{"compound": "monoclinic Cu2ZnIn2Se4S", "space_group": "Cm, monoclinic", "method": "SG4", "remark": "doubtful: it includes the strain energy of another functional's geometry", "energy of mixing ΔE_mix (reference states: Cu2ZnIn2Se5 and Cu2ZnIn2S5, both in space group Cm) [meV per atom]": 2.395}